DFT results

Q: What does r²SCAN give for neutral Pt on the As site in tetragonal TlPt$_5$As (space group No. 123) (pure-element reservoirs, 28-atom supercell)?
A: The ΔE$_f$ is 2.34 eV.

Task: estimate the GGA-PBEsol result for a neutral Co vacancy (next to 8 Co and 4 Cu) in orthorhombic Cu$_3$Co$_5$ (space group No. 42) (cobalt-rich, 32 atoms/cell).
Answer: ΔE$_f$ 1.75 eV